Computed values

CaIn₇ (No. 225) by phonons alone in r2SCAN, at 300 K → electron λ_mfp (300 K, r2SCAN) 4.6 nm
C₂Hf₃In (No. 194) by phonons alone in r2SCAN, at 300 K → electron λ_mfp (300 K, r2SCAN) 13.1 nm
Ga₄RuSi₂Y₂ (No. 139) by phonons alone in r2SCAN, at 300 K → electron λ_mfp (300 K, r2SCAN) 4.7 nm
Pd₂SrZn₃ (No. 191) by phonons alone in r2SCAN, at 300 K → electron λ_mfp (300 K, r2SCAN) 9.3 nm
Ge₅Y₃ (No. 43) by phonons alone in r2SCAN, at 300 K → electron λ_mfp (300 K, r2SCAN) 3.1 nm
rock-salt HfC (Fm-3m) by phonons alone in r2SCAN, at 300 K → electron λ_mfp (300 K, r2SCAN) 24.8 nm
Y4ThAs5 (Immm) by phonons alone in r2SCAN, at 300 K → electron λ_mfp (300 K, r2SCAN) 15.5 nm
Cu₄Si₂Zr (No. 136) by phonons alone in r2SCAN, at 300 K → electron λ_mfp (300 K, r2SCAN) 8.6 nm
DySnZr (No. 129) by phonons alone in r2SCAN, at 300 K → electron λ_mfp (300 K, r2SCAN) 4.7 nm
Sc6Ni2Al (Immm) by phonons alone in r2SCAN, at 300 K → electron λ_mfp (300 K, r2SCAN) 1.9 nm
Bi₂La₃Te (No. 71) by phonons alone in r2SCAN, at 300 K → electron λ_mfp (300 K, r2SCAN) 10.9 nm
Ga₃MgPt₃ (No. 148) by phonons alone in r2SCAN, at 300 K → electron λ_mfp (300 K, r2SCAN) 10.1 nm